Within optB88-vdW, Nb3AgHg (Fmm2) (remark: doubtful: it includes the strain energy of another functional's geometry) is found to have an enthalpy of mixing ΔH_mix from the I4/mmm end members Nb₃Ag₂ and Nb₃Hg₂ of -20.48 meV per atom.